First-principles data

At the r²SCAN+D3(BJ) level, NaK2AgO2 (I4/mmm, No. 139) shows a formation energy of -1.07 eV/atom. At the PET-MAD-S 1.6 (machine-learned potential) level, Be2Hg2ZnS5 (I-4m2, No. 119) (-2.4% [110] uniaxial strain) shows a strain-induced change in total energy of 1.968 meV/atom and an axial stress under uniaxial loading (tensile positive) of -1.334 GPa. According to PET-OMat-S+D3(BJ) (machine-learned potential), BiSeCl (P3m1) (remark: without LO-TO splitting) has a maximum zone-center phonon frequency (no LO-TO splitting) of 192 1/cm. According to PBEsol, Rb3K2AgO2Te (P-4m2, No. 115) has a compression modulus of 23 GPa. At the PET-OMAD-S (machine-learned potential) level, MgTaIr2 (P4/mmm, No. 123) shows an elastic constant C44 of 111.3 GPa, a Poisson's ratio νH in the Hill approximation of 0.287, an aggregate compressional wave velocity VP of 4.240 km/s, a vt (polycrystal) of 2.316 km/s and a Debye temperature derived from elastic moduli of 309.2 K. According to SevenNet-0 (machine-learned potential), wurtzite SiGe (P6_3mc, No. 186) has an average volume per atom of 22.1 Å^3/atom. At the HSE06 level, Ba4SiGeTe8 (Pm) shows an average distance from Si to its 4 nearest neighbors of 2.503 Å and an average distance from Ge to its 4 nearest neighbors of 2.571 Å. According to r2SCAN, MgFe2O3 (C2/m, No. 12) (pressurized to 3 GPa) (remark: not the ground state) has an average volume per atom of 9.5 Å^3/atom.